Simulation summary

Compound, Case, Method, Remark, Quadrupole coupling C_Q of ¹⁷O [MHz], Field-gradient asymmetry η
amorphous InGaZnO4 of low density (5.24 g/cm³), "O atom (bonded to 2 Ga and 1 Zn; 3.52 Å from the defect) at interstitial H (charge -1; as H on metal; nearest metals In at 1.8 Å, In at 1.9 Å, Zn at 2.6 Å, Ga at 2.8 Å and In at 3.4 Å)", r2SCAN, such values missed their lab check; a learned potential made the glass; usually not the lowest form at this charge; includes a lasting rearrangement of the glass, 5.12, 0.63